Simulation summary

Formula; Symmetry; Theory; Lattice constant a [Å]
Ni5CoO8; F-43m, no. 216; PBE+U; 8.264